Calculated properties

- CaRu2S5O in Cm: DFT (LDA) (remark: doubtful: it includes the strain energy of another functional's geometry) energy relative to the composition-weighted average of CaRu2O6 and CaRu2S6 in their P-31m forms 28.08 meV atom⁻¹